r2SCAN run on PrGdCu2O2Se2 [P4mm] finished: total magnetization excluding the 4f moments of praseodymium = 0.00 μB per formula unit
r²SCAN+rVV10 run on CePrGeBr2 [P3m1, no. 156] finished: total magnetization excluding the 4f moments of praseodymium = 0.00 μB per formula unit